First-principles data

TiN(100) (bare) vs. a-Si₃N₄ (NH₂: 4.3 nm⁻², NH: 4.3 nm⁻²), initial uptake of bis(ethylcyclopentadienyl)ruthenium after the inhibitor 1,3-dimethylimidazol-2-ylidene (100 Pa; a layer with a one-molecule gap in each cell wherever it stays), P_prec = 10 Pa by transition-state theory on r2SCAN+rVV10 (no better than guessing on published processes) (remark: this method missed its lab check on sticking probabilities; first steps on ideal surfaces, not a film's selectivity; one patch of a glass that a learned potential made; the limits are for a further step that takes 1 s or no time; the slab has a lower form; this approach missed its lab check on selectivity; uptake on Si3N4 is rough; uptake on TiN(100) is rough) -> lower bound on log₁₀(r_TiN(100)/r_Si₃N₄) at 150 °C 16.6, upper limit of the base-10 logarithm of the uptake rate on TiN(100) relative to Si₃N₄ at 150 °C 21.8
zincite (zinc(II) oxide), H atom occupying an O lattice site by r2SCAN with HSE06 band edges + a hydrogenic model with r2SCAN's band mass (remark: the host's gap may be too narrow; this method missed its lab check) -> transition level ε(+/0) measured from the VBM 2.51 eV, transition level ε(+/0) measured down from the CBM 0.03 eV; vs measured: ZnO (P63mc): defect level below the conduction band = 30 meV (for H, donor, approximate, EPR)
gas-phase reaction BCl2(NMe2) → BCl2 + NMe2 by a collision-limit estimate on ωB97M-V//PBE0-D3(BJ) (remark: not checked against measurements) -> log10 of the upper-bound first-order rate constant (s⁻¹) in the high-pressure limit at 200 °C -38.3, log10 of the upper-bound first-order rate constant (s⁻¹) in the high-pressure limit at 300 °C -28.2, log10 of the upper-bound first-order rate constant (s⁻¹) in the high-pressure limit at 400 °C -21.1
a Si dangling bond (backed by two N and one O) with Sb in place of the Si near the interface of SiO2 on Si3N4, 0.7 Å into the amorphous Si3N4 from interface 2 by HISS (remark: one site in one model; the same calculation in HSE06 missed its lab check) -> Et − Ev (0/-1), a-Si₃N₄ 3.55 eV, Et − Ev (-1/-2), a-Si₃N₄ 4.19 eV
NMe2Pr adsorbed on α-cristobalite SiO2(101) with 4.9 single silanols per nm², associative (non-dissociative) adsorption at 0.61 nm⁻² by r2SCAN+rVV10 -> surface preparation energy (distortion to the adsorption geometry) 0.26 eV, adsorbate distortion energy 0.03 eV, adsorbate-slab interaction energy, excluding deformation energies -1.27 eV, change in nonlocal dispersion energy on adsorption -0.31 eV
a-InGaZnO₄ model prepared by cooling at 3 K/ps, Ga atom (bonded to 4 O at 1.80 to 1.88 Å), pristine, quenched model 5 by r2SCAN with semicore states (remark: such values missed their lab check; a learned potential made the glass; the sign means little, as η is near 1) -> nuclear quadrupole coupling constant C_Q of ⁷¹Ga -12.0 MHz
monoclinic ordered Hf₀.₅Zr₀.₅O₂ in Pc, No. 7, Si atom occupying a Hf lattice site adjacent to an O vacancy defect, alloy with ordered site occupancies, energetically preferred defect structure taken separately for each charge by DD-r2SCAN (remark: not checked against measurements) -> P_min (q = 0), lowest principal value of the elastic dipole tensor Pij (P > 0 for expansion) 3.3 eV, P2 (q = 0), elastic dipole tensor eigenvalue with P1 ≤ P2 ≤ P3 (positive for expansion) 6.9 eV, largest eigenvalue of the defect force-dipole tensor at charge 0 (positive when the defect expands the lattice) 10.6 eV
Ga dangling bond back-bonded to three As atoms near the Al₂O₃/In₀.₅Ga₀.₅As(110) interface, 1.1 Å into the In₀.₅Ga₀.₅As from interface 1, its upper (110) face against Al₂O₃ by DFT (r2SCAN) (remark: one site in one model; shallow levels aren't counted) -> lowest-energy charge state over the entire In₀.₅Ga₀.₅As bandgap 1 e
N-Ga3 dangling bond near the polar Al₀.₂₅Ga₀.₇₅N/SiO₂ interfaces, Al₀.₂₅Ga₀.₇₅N side, 1.1 Å from interface 2 (N-polar (0001̄) Al₀.₂₅Ga₀.₇₅N/SiO₂), EF = 0 at the VBM of Al₀.₂₅Ga₀.₇₅N, molecular H₂ reservoir by DFT (r2SCAN) (remark: one site in one model; the defect moves or rebonds away from this site; not converged with the cell's size; not checked against measurements) -> formation energy relative to the H-passivated site (q = +1) 2.86 eV
amorphous TiO2 with 4.1 OH per nm², bis(dimethylamino)dimethylsilane adsorbed, 1.46 nm² cell by transition-state theory on ωB97M-V//r2SCAN+rVV10 (remark: not checked against measurements; one patch of a glass that a learned potential made) -> Arrhenius desorption activation energy of the intact molecule at 250 °C 1.22 eV, 150 °C rate constant for desorption as the intact molecule, as log10(k/s⁻¹) 6.2, 250 °C rate constant for desorption as the intact molecule, as log10(k/s⁻¹) 9.0, 350 °C rate constant for desorption as the intact molecule, as log10(k/s⁻¹) 10.8, 450 °C rate constant for desorption as the intact molecule, as log10(k/s⁻¹) 12.2
α-aluminium oxide in R3̄c, No. 167, F atom occupying an O lattice site, q = +1, w/o free-carrier scattering, directional avg. by HSE06 (partly with r2SCAN force constants) + T-matrix and Boltzmann transport (remark: the same calculation in r2SCAN missed its lab check on dopants that give free carriers; the defect's scattering is probably a little low) -> lattice heat conductivity for 1 × 10¹⁷ defects per cubic centimetre at 300 K 37.3 W/(m K), κL at 300 K with 1 × 10¹⁸ defects/cm³ 37.3 W/(m K), phononic thermal conductivity at 300 K with 1 × 10¹⁹ defects per cubic centimetre 37.1 W/(m K), κph (T = 300 K, N_def = 1 × 10²⁰ cm⁻³) 35.0 W/(m K), phonon thermal conductivity at 300 K and a defect density of 1 × 10²¹ cm⁻³ 25.9 W/(m K)
SiCl4 adsorbed on Ge(111), with one H on each top Ge atom, coverage 0.80 per nm², intact by r2SCAN+rVV10 -> closest-contact distance between adsorbate Cl and surface H atoms not bonded to each other 3.09 Å, maximum change in Si–Cl bond length upon adsorption 0.001 Å